Calculated properties

Compound	Symmetry	Method	Plasma frequency [eV]	Rms Fermi velocity [×10⁵ m/s]	Resistivity times mean free path [×10⁻¹⁶ Ω m²]	Lowest plasma frequency [eV]	Highest plasma frequency [eV]	Resistivity times mean free path along best axis [×10⁻¹⁶ Ω m²]
monoclinic Ag5Au12Ga2	C2/m, #12	r2SCAN	5.66	9.48	15.6	4.90	6.54	12.1